Within optB88-vdW, Ti2N2ClBr [Pmm2] is found to have a hole mass (harmonic mean over directions) of 0.330 m_e.
tetragonal HfO6Sr2Zr [No. 87] (-3% biaxial strain in the (110) plane) was studied in r2SCAN meta-GGA, where its calculated smallest direct gap equals 4.488 eV.